Calculated properties

tetragonal Mn13Si3(101) slab [P4mm], top layer Mn6Si2, then Mn7Si and, on the other side, top layer Mn7Si, then Mn6Si2 by r2SCAN meta-GGA → mean surface energy 1.66 J/m², mean tensile surface stress averaged over directions -0.4 N/m
Pd3In7 [Im-3m], (100) surface, ending in 4 In over 2 In and, on the other side, ending in Pd over Pd4In4 by r2SCAN meta-GGA → mean surface energy 1.04 J/m², mean tensile surface stress averaged over directions 0.4 N/m